Calculations on Ba4MgZnBi4 (space group I222) with LDA (remark: doubtful: it includes the strain energy of another functional's geometry) yield an energy of mixing from Ba2MgBi2 and Ba2ZnBi2 in the Ibam structure of 4.073 meV/atom.